Computed values

| compound | system | method | remark | +3/+1 CTL referenced to the VBM of amorphous In2O3 [eV] |
|---|---|---|---|---|
| Sn_In near the a-HfO2/a-In2O3 interface | at a depth of 3.0 Å in amorphous In2O3 from interface 1 | r2SCAN | one site in one model; the glass itself may hold the carrier; includes a wider rearrangement of the stack; the same calculation in HSE06 missed its lab check | 0.38 |